{"compound": "α-cristobalite SiO2(101) with a surface fluorine density of 4.9 nm⁻²", "system": "etch step (*O)3SiF + FNO(g) → (*O)2SiF2 + *ONO (FNO breaking the Si-O back bond), 1.63 nm² supercell", "method": "r2SCAN+rVV10", "remark": "this method missed its lab check on barriers; a lower path may exist", "intrinsic activation barrier (referenced to the adsorbed reactants) [eV]": 0.60, "saddle-point energy relative to the separated-reactant asymptote [eV]": 0.28, "reverse barrier [eV]": 0.07, "overall reaction barrier, taken as the greatest climb from any state to one after it [eV]": 0.60}
{"compound": "(110) surface of silicon with every outermost atom terminated by a single hydrogen atom", "system": "etch step (*Si)(*SiH)2SiH + CF2(g) → (*Si)(*SiH)SiH-CF2-*SiH (CF2 inserting into the Si-Si chain bond), 1.25 nm² supercell", "method": "HSE06-D3(BJ)//r2SCAN+rVV10 with a CCSD(T) cluster correction", "remark": "r2SCAN+rVV10 missed its lab check on barriers", "intrinsic activation barrier (referenced to the adsorbed reactants) [eV]": 0.82, "saddle-point energy relative to the separated-reactant asymptote [eV]": 0.70, "reverse barrier [eV]": 2.06, "overall reaction barrier, taken as the greatest climb from any state to one after it [eV]": 0.82}
{"compound": "bare Ir(111)", "system": "reaction SiMe3(NMe2) → SiMe3* + NMe2* (SiMe3(NMe2) = (dimethylamino)trimethylsilane), 1.02 nm² cell", "method": "RPBE//r2SCAN+rVV10", "remark": "r2SCAN+rVV10 missed its lab check on barriers; a structure isn't fully relaxed", "ΔE‡ (from the adsorbed state) [eV]": 1.34, "ΔE‡ relative to the separated reactants [eV]": 2.01}
{"compound": "otherwise clean Si0.5Ge0.5(001)-2×1, strained to the lattice of Si (−2.0%)", "system": "reaction SiH2CH3* → SiH2* + CH3* (decomposition of an adsorbed fragment; the group's CH3 moves to a surface Si atom that is three or more bonds from its site, and its Si atom bonds to a surface Ge atom that is two bonds from its site) at the two atoms of one dimer (Si-SiH2CH3 and Si-H), 2.36 nm² cell", "method": "rev-vdW-DF2//r2SCAN+rVV10", "remark": "r2SCAN+rVV10 missed its lab check on barriers; a state with two lone dangling bonds may have a lower, spin-polarized form; one random arrangement of the alloy", "activation energy relative to the initial point of the path [eV]": 1.25, "reverse barrier [eV]": 1.01}